Calculated properties

formula & symmetry & case & theory & result \\
\hline
Bi4Se4I3Cl & Cm & - & r2SCAN+D3(BJ) & hole eff. mass (directional harmonic avg.) 1.134 m0; Γ-point frequency of the computational cell's topmost phonon branch 188.5 cm⁻¹; alloy formation enthalpy from the P63mc parent compounds BiSeI and BiSeCl 4.557 meV atom⁻¹ \\
AgNi2Ga & P4/mmm & - & PBEsol & V/N 12.6 Å³/atom \\
Rb4KH5 & R-3m & - & r2SCAN-L & computed band-gap energy 3.29 eV \\
In4PSb3 & R3m & on the lattice of Ga4PSb3 & optB86b-vdW & density of states within about 0.2 eV of the Fermi energy 0.038 states/eV per atom \\